Calculated properties

Sc2Ge3Br12 (P-31m, No. 162); HSE06; theoretical least direct gap: 3.22 eV; theoretical band gap with spin-orbit coupling: 3.12 eV
Ni7Pt24Bi intermetallic (Pm-3m, No. 221); r2SCAN (remark: the magnetic order is undecided); magnetic moment: 0.16 μB per atom
hafnium aluminum carbide (HfAl4C4) (P-3m1, No. 164); r2SCAN; formation energy: -0.41 eV per atom
Li16Ca6Pd7 intermetallic (Fm-3m, No. 225); r2SCAN; volume: 18.9 Å³ per atom